DFT results

Calculations on Al$_4$In$_2$P$_3$As$_3$ (P3m1) (under biaxial strain of +2% in the (0001) plane) with r²SCAN yield a lowest optical-branch frequency at the BZ center (negative for an imaginary mode) of 38.51 cm^-1.

Calculations on NaSeO$_4$ (P-1) with HISS (remark: without LO-TO splitting) yield a maximum zone-center phonon frequency (no LO-TO splitting) of 1068 cm^-1.

With GGA-PBEsol, we obtain for AlCoRuZr (F-43m) an E$_{form}$ of -0.6 eV/atom.

With HSE, we obtain for scheelite-type WBaO$_4$ (I4$_1$/a) a calculated band-gap energy of 6.4 eV.

Calculations on MgCN$_2$ (P6$_3$/mmc) (ε_[1-100] = -1.2%, uniaxial) with SevenNet-l3i5 (machine-learned potential) yield a strain energy per atom of 0.510 meV per atom and a uniaxial stress (tension positive) of -1.216 GPa.

Calculations on In3PBi2 (P3m1) with GGA-PBEsol (remark: without LO-TO splitting) yield a maximum zone-center phonon frequency (no LO-TO splitting) of 279 cm^-1.

Calculations on TaK$_3$SeTe$_3$ (R3m) with HSE yield a calculated band-gap energy of 2.0 eV.

Calculations on Rb$_2$SF$_4$Br$_2$ (I4/mmm) with SevenNet-l3i5 (machine-learned potential) yield a lowest optical-branch frequency at the BZ center (negative for an imaginary mode) of 12.36 cm^-1.

Calculations on HgCdTe$_2$ (Pmn2$_1$) (at 1 gigapascals) with HISS yield a V/N of 34 Å³ per atom.

Calculations on BeLiP (P4/nmm) (ε_[001] = -0.75%, uniaxial) with GGA-PBEsol yield an average strain perpendicular to the loading direction of 0.098 %.

Calculations on IrTi$_3$ (Cmcm) with r²SCAN yield a density of states within about 0.2 eV of the Fermi energy of 0.789 states/eV per atom.

As measured, Bi (R-3m) has a smallest direct gap of 0.01 eV (semimetal, gap at L point, approximate). With GGA-PBEsol, we obtain for rhombohedral Bi (R-3m) a calculated band-gap energy of 0.0 eV.

Calculations on NiCu$_3$ (Fm-3m) (cell parameters taken from Cu$_3$Al) with HSE yield a density of states within about 0.2 eV of the Fermi energy of 0.276 states/eV per atom and a maximum site-projected spin moment of 0.000 μB.

Calculations on Ba$_4$Po$_3$Te (Pm-3m) with HSE yield a calculated band-gap energy of 2.1 eV.

With LDA, we obtain for Sc$_2$LaF$_3$At$_6$ (Cm) an E$_{form}$ of -2.2 eV/atom.

Calculations on Sn$_7$C (Amm2) with HSE yield a lowest optical-branch frequency at the BZ center (negative for an imaginary mode) of 26.59 cm^-1.

Calculations on Zn$_4$SSe$_2$Te (P-4m2) with PET-MAD-S 1.6 (machine-learned potential) (remark: without LO-TO splitting) yield a maximum zone-center phonon frequency (no LO-TO splitting) of 283 cm^-1.

Calculations on Sn$_2$MgBeAs$_4$ (I-42m) with HSE yield a calculated direct band gap of 0.893 eV.

With r²SCAN, we obtain for ScAu4 (I4/m) a V/N of 18 Å³ per atom.

With r²SCAN, we obtain for MgZn2In2O6 (R3m) (+1% biaxial strain in the (11-20) plane) a lowest optical-branch frequency at the BZ center (negative for an imaginary mode) of 56.10 cm^-1, an average high-frequency dielectric constant of 4.084 and a n$_∞$ (orientational average) of 2.021.

Calculations on Ti$_2$ZrHfGe$_2$Si$_6$ (C2) with GAM yield an E$_{form}$ of -0.8 eV/atom.

Calculations on In$_2$LuS$_4$ (Imma) with HSE yield an E$_{form}$ of -1.1 eV/atom.

With MACE-MPA-0 (machine-learned potential), we obtain for FeCo4Ge3 (P4/mmm) a lowest optical-branch frequency at the BZ center (negative for an imaginary mode) of 65.16 cm^-1.

With LDA, we obtain for MoTiS$_3$Te (P3m1) (at 4 gigapascals) a net magnetization of 0.0 μB/atom.